First-principles data

| compound | space group | functional | elastic stiffness constant C44 [GPa] | Poisson's ratio from the Hill-averaged bulk and shear moduli |
|---|---|---|---|---|
| TiAs2O6Br2 | P-3 | SevenNet-0+D3(BJ) (machine-learned potential) | 24.90 | 0.263 |